CrB2O6 in Pnma was studied in DFT (r2SCAN), where its net magnetic moment equals 0.00 μB per atom.

Within DFT (r2SCAN), titanium niobate (TiNb₂O₇) in P1̄, no. 2 is found to have a net magnetic moment of 0.00 μB per atom.

Within DFT (r2SCAN), MgSi2B12 in Cm is found to have a net magnetic moment of 0.00 μB per atom.

Within r2SCAN+rVV10, ordered Cd₀.₅Zn₁.₅SbN₃ in P2₁, no. 4 is found to have a net magnetic moment of 0.00 μB per atom.

orthorhombic Sr2Ge in Pnma was studied in DFT (r2SCAN), where its net magnetic moment equals 0.00 μB per atom.

W₁₇InAs₂ in I4̄m2, no. 119 was studied in DFT (r2SCAN), where its net magnetic moment equals 0.00 μB per atom.

Within DFT (r2SCAN), lithium metaborate (LiBO₂) in P2₁/c, no. 14 is found to have a net magnetic moment of 0.00 μB per atom.

RePt2 in P-3m1 was studied in DFT (r2SCAN), where its net magnetic moment equals 0.00 μB per atom.

Within r2SCAN+rVV10, bismuth trisulfide (Bi₂S₃) in P2₁/c, no. 14 is found to have a net magnetic moment of 0.00 μB per atom.

Within DFT (r2SCAN), ZrTaGa₄ in C2/m, no. 12 is found to have a net magnetic moment of 0.00 μB per atom.

AgBe₂AlTe₄ in I4̄, no. 82 was studied in r2SCAN+rVV10, where its net magnetic moment equals 0.00 μB per atom.

Within r2SCANh, Gd₂MgZrO₆ in P2₁/c, no. 14 is found to have a net magnetic moment of 0.00 μB per atom.